Computed values

Cd2HgS2Se (space group P1)
functional: BEEF-vdW
formation energy: -0.39 eV/atom

Li2InBiTe4 (space group P2/m)
functional: BEEF-vdW
formation energy: -0.51 eV/atom